| Crystal | Space group | Method | Remark | Result |
|---|---|---|---|---|
| NaCa3SbO6 | #167 | r2SCAN meta-GGA | - | size of the Ca NMR quadrupolar coupling CQ 2.24 MHz; highest pure quadrupole resonance frequency of calcium 0.438 MHz; EFG Vzz (Sb) 0.32 ×10²¹ V/m²; η of the EFG at Sb 0.00; size of the Sb NMR quadrupolar coupling CQ 4.19 MHz; highest pure quadrupole resonance frequency of antimony 1.26 MHz |
| thallium europium bromide TlEu2Br6 | #162 | r2SCAN+rVV10 | - | volume magnetization μ0M 0.45 T; spin polarisation at the Fermi level 100 % |
| Hf5NiSb3 | P63/mcm | r2SCAN meta-GGA | - | minimum hafnium–nickel bond distance d_min 2.60 Å; dNN(Hf–Hf) 2.85 Å; minimum hafnium–antimony bond distance d_min 2.92 Å |
| SmGa6 | P4/nbm | r2SCAN meta-GGA | - | ρλ figure of merit along the worst transport axis 68.3 ×10⁻¹⁶ Ω m² |
| lithium copper fluoride LiCuF2 | #166 | r2SCAN meta-GGA | - | electron effective mass for density of states calculations 2.1 mₑ; NC (300 K) 7.5e+19 cm⁻³; gap to the next-higher conduction band 4.86 eV; hole eff. mass 2.4 mₑ; density of states effective mass of holes 13 mₑ; effective density of states for holes at T = 300 K 1.1e+21 cm⁻³ |
| Y3Zn11 | Immm | r2SCAN meta-GGA | - | stiffness coefficient c44 55.9 GPa; stiffness coefficient c55 40.2 GPa; stiffness coefficient c66 59.0 GPa |
| elpasolite Cs2LiYBr6 | - | r2SCAN+rVV10 | - | avg. Bader vol. (Cs) 38.6 Å^3; avg. Bader vol. (Li) 3.9 Å^3; avg. Bader vol. (Y) 14.4 Å^3; avg. Bader vol. (Br) 39.0 Å^3 |
| C15H15FN2O3 | P-1 | r2SCAN+rVV10 shifted to the HSE06 gap | - | refractive index at 589 nm in a direction 21° from the b axis 1.63; principal index of refraction at λ = 589 nm with vibration direction 36° from c 1.74; RI at 589 nm (vibration direction 49° from a) 1.85 |
| MgSbSe2Br | C2/m | r2SCAN+rVV10 | - | size of the Br NMR quadrupolar coupling CQ 77.2 MHz; highest pure quadrupole resonance frequency of bromine 40.1 MHz |
| Pd8Zn2Se | P4/mmm | r2SCAN meta-GGA | - | bulk modulus B 158 GPa |
| TlSeO4 | #155 | r2SCAN meta-GGA | - | ΔHf -0.76 eV/atom |
| zirconium tantalum aluminum carbide ZrTaAlC | #164 | r2SCAN meta-GGA | - | imaginary part of the interband dielectric function at 0.5 eV 52; imaginary part of the interband dielectric function at 0.75 eV 36; imaginary part of the interband dielectric function at 1 eV 27; imaginary part of the interband dielectric function at 1.25 eV 24; imaginary part of the interband dielectric function at 1.5 eV 21; imaginary part of the interband dielectric function at 2 eV 14 |
| Ca2Ni4SiP3 | P4mm | r2SCAN meta-GGA | - | electronic DOS at the Fermi energy 0.51 per eV per atom |
| Sr5In intermetallic | #12 | r2SCAN meta-GGA | metallic, and in good metals electrons carry most of the heat | Pugh's ratio B/G 1.48; longitudinal wave speed cL 2.97 km/s; transverse wave speed cT 1.77 km/s; Debye-averaged speed of sound 1.96 km/s; θ_Debye 160 K; κ_min 0.27 W/(m·K) |
| Ti3Co2Zn3 | P-62m | r2SCAN meta-GGA | - | plasma frequency ωp 3.25 eV; r.m.s. Fermi speed 3.29 ×10⁵ m/s; product of resistivity and mean free path 16.0 ×10⁻¹⁶ Ω m²; ħω_p,min 2.83 eV; largest principal plasma frequency 3.94 eV; resistivity scaling figure of merit ρλ for the best axis 12.2 ×10⁻¹⁶ Ω m² |
| Y2MgAu4Si3 | P-4m2 | r2SCAN meta-GGA | - | λ at the reflectance dip 620 nm; R_min at the reflectivity dip 46 % |
| RbGdO2 | R-3m | r2SCAN meta-GGA | - | mean Gd spin moment together with the spin it induces in its surroundings 7 μ_B |
| calcium rhodium oxide CaRh2O6 | #162 | r2SCAN meta-GGA | - | magnetic moment per atom 0.00 Bohr magnetons per atom |
| strontium aluminum germanide Sr2AlGe | #11 | r2SCAN meta-GGA | - | plasma frequency ωp 2.08 eV; r.m.s. Fermi speed 3.11 ×10⁵ m/s; product of resistivity and mean free path 38.4 ×10⁻¹⁶ Ω m²; ħω_p,min 1.30 eV; largest principal plasma frequency 2.50 eV; resistivity scaling figure of merit ρλ for the best axis 28.3 ×10⁻¹⁶ Ω m² |
| Sr2GaSbSe5 | #36 | r2SCAN+rVV10 | - | me* 0.25 mₑ |
| lanthanum scandium ruthenium oxide LaScRuO6 | #149 | r2SCAN meta-GGA | - | size of the Sc NMR quadrupolar coupling CQ 6.77 MHz; highest pure quadrupole resonance frequency of scandium 1.45 MHz; EFG Vzz (Ru) 1.97 ×10²¹ V/m²; η of the EFG at Ru 0.00; size of the Ru NMR quadrupolar coupling CQ 21.9 MHz; highest pure quadrupole resonance frequency of ruthenium 6.57 MHz |
| C12H13IN2O4 | P21 | r2SCAN with spin–orbit coupling | - | energy separation of the spin-split valence bands 0.00 meV; spin splitting ΔCB 0.00 meV |
| HfAlSi | Cmcm | r2SCAN meta-GGA | - | mean atomic volume 16.9 Å³/atom |
| nickel aluminum arsenide Ni14AlAs | #123 | r2SCAN meta-GGA | - | mean atomic volume 10.8 Å³/atom |